Simulation summary

| Compound | Space group | Theory | Remark | Result |
|---|---|---|---|---|
| GaIn₆N₂Sb₅ | R3m | GGA-PBEsol | - | formation energy from the elements 0.24 eV atom⁻¹ |
| Na₂CsAsSe₄ | I-42m | DFT-LDA | - | formation energy from the elements -0.71 eV atom⁻¹ |
| Zr3S | P6322 | DFT-LDA | - | modulus of rigidity (Hill average) 41.73 GPa; Young's modulus (Voigt–Reuss–Hill average) 112.8 GPa; elastic constant C11 183.0 GPa; elastic constant C12 93.64 GPa; elastic constant C13 102.5 GPa; elastic constant C33 171.7 GPa |
| Ru7Mn3 | P3m1 | r²SCAN | - | calculated density 11.39 g/cm3; ⟨dNN⟩ 2.538 Å; lattice parameter a 2.663 Å; cell parameter along the c axis 20.72 Å; average of the 12 shortest interatomic distances from the Ru site 2.642 Å |
| CuRu₃Y₂ | R-3m | r²SCAN | - | volume per atom 17.3 Å³ per atom |
| TaSnTiS₆ | R3 | rVV10 | - | N(E) within ~0.2 eV of EF 0.223 states/eV per atom; modulus of rigidity (Hill average) 22.48 GPa; Young's modulus (Voigt–Reuss–Hill average) 55.97 GPa; elastic constant C11 117.7 GPa; elastic constant C12 32.61 GPa; elastic constant C13 10.88 GPa |
| CaLi4As2 | R-3m | r²SCAN | - | formation energy from the elements -1.01 eV atom⁻¹ |
| Pd₃Si₄ | R-3m | r²SCAN | - | volume per atom 15.8 Å³ per atom |
| TlNaO | Pmmn | HSE | doubtful: it relaxed to a cell whose proportions differ from the given one's by over 8% | volume per atom 21.0 Å³ per atom |
| PbSrPCl | Pmm2 | GW (G0W0@PBE) | - | calculated band gap Eg 1.19 eV |
| BaMoSe4 | I41/a | DD-r²SCANH | - | calculated smallest direct gap 1.500 eV |
| Y₃Mg₅ | I4/mmm | HSE | - | volume per atom 26.3 Å³ per atom |